When Imma Zn2SnO4 (001) [spinel (100)] with a Fm-3m CsF (100) overlayer is calculated with r2SCAN+rVV10 with HSE06 band edges, the hole barrier from the film into the substrate is -2.09 eV and the electron barrier from the substrate into the film is 2.44 eV.
We ran r2SCAN+rVV10 with HSE06 band edges on Cmm2 V2MoO8 (010) with a Pm-3m SrTiO3 (110) overlayer and found that its hole barrier from the film into the substrate is -0.166 eV and its electron barrier from the substrate into the film is 1.22 eV.
We ran r2SCAN+rVV10 with HSE06 band edges on R-3m RbDyO2 (0001) with a Fm-3m BaTe (100) overlayer (remark: 4f levels left out) and found that its hole barrier from the film into the substrate is -1.32 eV and its electron barrier from the substrate into the film is -4.31 eV.
We ran r2SCAN+rVV10 with HSE06 band edges on P42/mnm ZnF2(101) on P21 Te2O5(10-1), fit 4 and found that its hole barrier from the film into the substrate is -1.53 eV and its electron barrier from the substrate into the film is 1.29 eV.
When P-3m1 SnS2 (0001) with a Fm-3m PbF2 (111) overlayer is calculated with r2SCAN+rVV10 with HSE06 band edges, the hole barrier from the film into the substrate is 0.192 eV and the electron barrier from the substrate into the film is 3.34 eV.
When I-42d ZnSnP2(110) on F-43m LiZnP(110) is calculated with r2SCAN+rVV10 with HSE06 band edges, the hole barrier from the film into the substrate is -0.300 eV and the electron barrier from the substrate into the film is -0.434 eV.
When R-3m RbErS2 (10-11) with a Fm-3m RbF (100) overlayer is calculated with r2SCAN+rVV10 with HSE06 band edges (remark: 4f levels left out), the hole barrier from the film into the substrate is -2.54 eV and the electron barrier from the substrate into the film is 2.04 eV.
When R-3m RbLaO2 (10-14) with a Fd-3m MgSc2S4 (100) overlayer is calculated with r2SCAN+rVV10 with HSE06 band edges, the hole barrier from the film into the substrate is -1.16 eV and the electron barrier from the substrate into the film is -3.30 eV.
We ran r2SCAN+rVV10 with HSE06 band edges on F-43m ScNiSb (110) with a Fm-3m BaSe (100) overlayer and found that its hole barrier from the film into the substrate is -2.54 eV and its electron barrier from the substrate into the film is -0.235 eV.
When P42/mnm TiO2 (100) with a Fm-3m KCl (100) overlayer is calculated with r2SCAN+rVV10 with HSE06 band edges, the hole barrier from the film into the substrate is 0.416 eV and the electron barrier from the substrate into the film is 3.63 eV.
We ran r2SCAN+rVV10 with HSE06 band edges on P63mc GaN (10-10) with a Pnma GdGaO3 (110) overlayer (remark: 4f levels left out) and found that its hole barrier from the film into the substrate is -1.78 eV and its electron barrier from the substrate into the film is 0.841 eV.
We ran r2SCAN+rVV10 with HSE06 band edges on Pnma BaCO3 (101) with a Fm-3m NaCl (100) overlayer and found that its hole barrier from the film into the substrate is -0.327 eV and its electron barrier from the substrate into the film is 0.0938 eV.
We ran r2SCAN+rVV10 with HSE06 band edges on I-42d CuBS2 (101) with a R-3m SrCN2 (11-20) overlayer and found that its hole barrier from the film into the substrate is -0.855 eV and its electron barrier from the substrate into the film is 0.816 eV.
When P63/mmc YCuO2 (10-10) with a Pmc21 InGaN2 (110) [wurtzite (10-10)] overlayer is calculated with r2SCAN+rVV10 with HSE06 band edges, the hole barrier from the film into the substrate is -0.236 eV and the electron barrier from the substrate into the film is -2.57 eV.
When Fm-3m NaF(100) on P-3m1 MgO2H2(0001) is calculated with r2SCAN+rVV10 with HSE06 band edges, the hole barrier from the film into the substrate is -2.34 eV and the electron barrier from the substrate into the film is -0.0474 eV.
We ran r2SCAN+rVV10 with HSE06 band edges on Pnma Ca2GeO4 (100) with a Fm-3m CaO (100) overlayer and found that its hole barrier from the film into the substrate is 1.05 eV and its electron barrier from the substrate into the film is 0.906 eV.
When I41/a CaZnF4 (001) with a Fm-3m LiCl (100) overlayer is calculated with r2SCAN+rVV10 with HSE06 band edges, the hole barrier from the film into the substrate is 2.11 eV and the electron barrier from the substrate into the film is 2.18 eV.
We ran r2SCAN+rVV10 with HSE06 band edges on Fm-3m LiF(100) on F-43m AlP(100) and found that its hole barrier from the film into the substrate is -5.56 eV and its electron barrier from the substrate into the film is 4.02 eV.
When F-43m ZnS(111)A on P-3m1 AgScSe2(0001), fit 2 is calculated with r2SCAN+rVV10 with HSE06 band edges, the hole barrier from the film into the substrate is -0.863 eV and the electron barrier from the substrate into the film is 1.19 eV.
We ran r2SCAN+rVV10 with HSE06 band edges on C2/m Zn2V2O7 (110) with a Cmcm InVO4 (001) overlayer and found that its hole barrier from the film into the substrate is -0.625 eV and its electron barrier from the substrate into the film is 0.572 eV.
We ran r2SCAN+rVV10 with HSE06 band edges on I41/a SrWO4 (001) with a Pm-3m KMgF3 (100) overlayer and found that its hole barrier from the film into the substrate is -0.587 eV and its electron barrier from the substrate into the film is 3.26 eV.
When C2/m NiPS3 (001) with a Pnma K2SO4 (100) overlayer is calculated with r2SCAN+rVV10 with HSE06 band edges, the hole barrier from the film into the substrate is 0.140 eV and the electron barrier from the substrate into the film is 4.73 eV.
We ran r2SCAN+rVV10 with HSE06 band edges on Pm-3m LaAlO3 (100) with a Fm-3m LiBr (100) overlayer and found that its hole barrier from the film into the substrate is 0.537 eV and its electron barrier from the substrate into the film is 1.80 eV.
When P42/mnm SnO2 (110) with a P4mm BaTiO3 (110) overlayer, fit 2 is calculated with r2SCAN+rVV10 with HSE06 band edges, the hole barrier from the film into the substrate is 0.476 eV and the electron barrier from the substrate into the film is 0.908 eV.